## hydroxylated α-cristobalite SiO2(101) (single silanols, 4.9 OH/nm²), band of the bend of OH bonded to Si (the lower in wavenumber of 2 such; one mode per cell) at the reacting site after the step O-HfCl3* + H2O → O-HfCl2(OH)* + HCl (earlier: HfCl4 binds at O-H and loses Cl as HCl), cell covering 1.6 square nanometres
DFT (PBEsol) results
remark: such values missed their lab check in r2SCAN+rVV10; the product may have lower forms; less sure, as it couples to atoms that were held
harmonic frequency ω: 867 cm^-1

## amorphous InGaZnO4, O atom (bonded to 1 In, 1 Ga and 2 Zn; 2.94 Å from the defect) at interstitial H (charge -1; as a hydroxyl; nearest metals Zn at 2.6 Å, Zn at 2.7 Å, In at 2.7 Å, Ga at 3.1 Å and Ga at 3.3 Å)
HSE06 on r2SCAN geometries results
remark: such values missed their lab check; a learned potential made the glass; metals trap two of the electrons, and in HSE06 such forms are almost never as stable as charge +1; includes a lasting rearrangement of the glass
¹⁷O quadrupole coupling C_Q (eQV_zz/h): 2.24 MHz